third transition state in the aqueous cleavage of the B-O bond of B(OH)F-OSi(OH)3 (a cluster model of borosilicate glass) by water (helped by NH3), 3 further explicit waters, etchant at 1 mol/L, associative path; at this point: B-O breaks; ωB97M-V/SMD//B3LYP-D4; B-O Wiberg bond order (bond to the leaving group) 0.17; intrinsic atomic orbital charge on the central B 1.00 e; intrinsic atomic orbital charge on the leaving O -1.01 e